HSE (33% exact exchange) defect and phase energies in mass action gives carbon-doped GaP with a dopant concentration of 10^18.1 cm⁻³, annealed at 500 °C after growth at 1000 °C, an anion share of 0 and a hydrogen pressure of 10^−2 bar a chemical-potential supersaturation of 0.915 eV. DFT (r2SCAN) gives PaAu2Pb (Fm-3m) an average volume per atom of 22.9 Å^3/atom.